DFT results

* α-quartz SiO2(0001) with 9.7 geminal silanols per nm², etch step (*O)2SiF2 + CH3F(g) → (*O)SiF3 + *OCH3 (CH3F breaking the Si-O back bond), 1.44 nm² cell: transition-state theory on r2SCAN+rVV10 (remark: this method missed its lab check on barriers) base-10 logarithm of the reaction rate in s⁻¹ per unoccupied site, starting from the gaseous reactant at 1 Torr and 25 °C -44.5, base-10 logarithm of the reaction rate in s⁻¹ per unoccupied site, starting from the gaseous reactant at 1 Torr and 250 °C -24.9, base-10 logarithm of the reaction rate in s⁻¹ per unoccupied site, starting from the gaseous reactant at 1 Torr and 600 °C -14.2, log10 of the rate constant in s⁻¹ for reaction from the adsorbed state at 25 °C -41.6, log10 of the rate constant in s⁻¹ for reaction from the adsorbed state at 250 °C -19.3, log10 of the rate constant in s⁻¹ for reaction from the adsorbed state at 600 °C -7.3
* ZrO2 in the polar orthorhombic Pca2_1 structure doped with Si at 3.12% of cation sites and containing uncompensated O vacancies at 3.12% of O sites, fully relaxed, single Zr31SiO62 SQS: r2SCAN+rVV10 mean net Bader charge of Si 3.30 e, mean net Bader charge of Zr 2.61 e, mean net Bader charge of O -1.36 e
* clean TiN(100) surface, (benzene)(1,3-cyclohexadiene)ruthenium adsorbed on a full inhibitor layer of bis(dimethylamino)dimethylsilane (bound by SiMe2(NMe2)2 → SiC4H12N* + C2H6N*; 1.1 per nm²), simulation cell cross-section 1.78 nm²: transition-state theory on optB88-vdW//r2SCAN+rVV10 (remark: not checked against measurements; its electronic state is in doubt; with estimated vibrations) molecular desorption activation energy from the local Arrhenius slope at 250 °C 0.77 eV, log10 of the rate constant for non-dissociative desorption in s⁻¹ at 150 °C 8.7, log10 of the rate constant for non-dissociative desorption in s⁻¹ at 250 °C 10.5, log10 of the rate constant for non-dissociative desorption in s⁻¹ at 350 °C 11.7
* amorphous InGaZnO4 generated with a cooling rate of 270 K/ps, O atom (bonded to 1 In, 2 Ga and 1 Zn; to 2 Ga and 1 Zn without the defect; 3.36 Å from the defect) at an O vacancy holding two H (charge 0; as two H on metals; the missing O was bonded to 2 In and 2 Zn; nearest metals Zn at 1.8 Å, Zn at 2.0 Å, In at 2.2 Å, Ga at 3.4 Å and Ga at 3.5 Å): r²SCAN (remark: such values missed their lab check; a learned potential made the glass; includes a lasting rearrangement of the glass) oxygen-17 quadrupolar coupling C_Q 3.31 MHz, electric-field-gradient (EFG) asymmetry η 0.86